According to r²SCAN, AuSc5Se4 [I4/m] has an electron occupation of the 5d subshell per gold atom of 9.5, an occupied Au 5d band center relative to the Fermi level of -5.34 eV, an electron occupation of the 3d subshell per scandium atom of 1.9, an occupied Sc 3d band center relative to the Fermi level of -2.76 eV, an electron occupation of the 4p subshell per selenium atom of 4.8 and an occupied Se 4p band center relative to the Fermi level of -4.86 eV.
At the r²SCAN level, CaIn2Sn6 [C2/m, No. 12] shows an electron occupation of the 5s subshell per indium atom of 1.4, an occupied In 5s band center relative to the Fermi level of -4.79 eV, an electron occupation of the 5p subshell per indium atom of 1.8, an occupied In 5p band center relative to the Fermi level of -3.55 eV, an electron occupation of the 5s subshell per tin atom of 1.6 and an occupied Sn 5s band center relative to the Fermi level of -6.79 eV.
At the r²SCAN level, PtCu6Ag [P4/mmm, No. 123] shows an electron occupation of the 5d subshell per platinum atom of 9.3, an occupied Pt 5d band center relative to the Fermi level of -3.28 eV, an electron occupation of the 3d subshell per copper atom of 9.8, an occupied Cu 3d band center relative to the Fermi level of -2.61 eV, an electron occupation of the 4d subshell per silver atom of 9.8 and an occupied Ag 4d band center relative to the Fermi level of -5.38 eV.
At the r2SCAN+rVV10 level, K3Ag3HgCl8 [R-3m] shows an electron occupation of the 3p subshell per chlorine atom of 5.7 and a centre of gravity of the occupied Cl 3p states with respect to the top of the valence band of -2.46 eV.
According to r2SCAN+U, Rb2U(PO4)2 [P-3] has an electron occupation of the 3p subshell per phosphorus atom of 1.0, a centre of gravity of the occupied P 3p states with respect to the top of the valence band of -6.49 eV, an electron occupation of the 2p subshell per oxygen atom of 5.0 and a centre of gravity of the occupied O 2p states with respect to the top of the valence band of -4.22 eV.
According to r²SCAN, ErCo3P2 [Pmmn, No. 59] has an electron occupation of the 5d subshell per erbium atom of 2.4, an electron occupation of the 3d subshell per cobalt atom of 7.9, an occupied Co 3d band center relative to the Fermi level of -2.19 eV, an electron occupation of the 3p subshell per phosphorus atom of 3.7 and an occupied P 3p band center relative to the Fermi level of -5.20 eV.
At the r²SCAN level, MgPd7As2 [I4/mmm, No. 139] shows an electron occupation of the 4d subshell per palladium atom of 9.3, an occupied Pd 4d band center relative to the Fermi level of -3.08 eV, an electron occupation of the 4s subshell per arsenic atom of 1.6, an occupied As 4s band center relative to the Fermi level of -12.24 eV, an electron occupation of the 4p subshell per arsenic atom of 3.5 and an occupied As 4p band center relative to the Fermi level of -4.96 eV.
At the r²SCAN level, MnPd8Cu2 [C2/m, No. 12] shows an electron occupation of the 3d subshell per manganese atom of 5.4, an occupied Mn 3d band center relative to the Fermi level of -2.87 eV, an electron occupation of the 4d subshell per palladium atom of 9.4, an occupied Pd 4d band center relative to the Fermi level of -2.58 eV, an electron occupation of the 3d subshell per copper atom of 9.8 and an occupied Cu 3d band center relative to the Fermi level of -2.02 eV.